## orthorhombic MoCoGe (Pnma, No. 62), (001) face, thickness t = 6.9 Å
r2SCAN results
N(E) within ~0.2 eV of EF: 0.898 states/eV per atom

## beta-Cr2N (P-31m), (10-10) surface, 4.1 Å film
PBEsol results
N(E) within ~0.2 eV of EF: 1.377 states/eV per atom

## La2SnSe5, film with its surfaces parallel to the (100) planes, thickness ≈ 12 Å, indices referred to the ordered cell
r2SCAN results
N(E) within ~0.2 eV of EF: 0.115 states/eV per atom

## orthorhombic FeCo3Pd3 (Imm2, No. 44), (010) face, thickness t = 3.5 Å
r2SCAN results
N(E) within ~0.2 eV of EF: 0.694 states/eV per atom
near-EF spin polarization: -50.29 %
highest spin moment of any atom: 3.292 μ_B

## orthorhombic MgYAl4 (Immm, No. 71)
MS-B86bl results
N(E) within ~0.2 eV of EF: 0.352 states/eV per atom

## monoclinic Sc2NO (C2/c, No. 15), (001) face, thickness t = 8.9 Å
r2SCAN+D3(BJ) results
N(E) within ~0.2 eV of EF: 0.298 states/eV per atom

## orthorhombic Pd6NiAl2 (Fmmm, No. 69), (001) face, thickness t = 12.0 Å
r2SCAN results
N(E) within ~0.2 eV of EF: 0.596 states/eV per atom

## orthorhombic La3Pt2NiZnSn2 (Amm2, No. 38), (010) face, thickness t = 12.9 Å
PBEsol results
remark: doubtful: the average over energy may be far from the value at the Fermi level itself, and can even change the other way
N(E) within ~0.2 eV of EF: 0.707 states/eV per atom